Simulation summary

hexagonal LiCr2B6 (space group P6/mmm)
functional: r2SCAN
formation energy from the elements: -0.36 eV atom⁻¹

triclinic Zn3Bi4Sb2 (space group P-1)
functional: r²SCAN+rVV10
formation energy from the elements: 0.12 eV atom⁻¹

monoclinic Sr4LaO(BO3)3 (space group Cm)
functional: r²SCAN+rVV10
formation energy from the elements: -3.21 eV atom⁻¹

triclinic Lu7Y8CuO16(O2)8 (space group P1)
functional: r2SCAN
formation energy from the elements: -3.01 eV atom⁻¹